Ag2CO3 [P21/m]; optB86b-vdW; formation energy from the elements -0.81 eV/atom; vs expt.: formation enthalpy -506 kJ/mol (monoclinic, 298 K)
Cr2MnRb2Te5 [P3m1]; r2SCAN+rVV10; calculated smallest direct band-gap energy Eg,dir 0.72 eV
S2I6O7Cl4 [P1]; r2SCAN+D4; ρ 3.39 g/cc
AgKC2O5 [C2/c]; r2SCANh; calculated band-gap energy 3.92 eV